mBEEF run on InGaPAs (space group Pmm2), -1.6% biaxial strain in the (001) plane finished: computed smallest direct gap = 0.777 eV
WC run on YCoF6 (space group #148) finished: net moment = 0.50 μB per atom
HLE17 run on AgInSe2 (space group P42/m), -1% uniaxial strain along [100] finished: computed band gap = 2.88 eV [experimental value: unstrained AgInSe2 (chalcopyrite, I-42d): band gap 1.2 eV (direct)]
DFT (PBEsol) run on Hf3Zr3RhSb2 (space group #189) finished: energy of formation = -0.69 eV per atom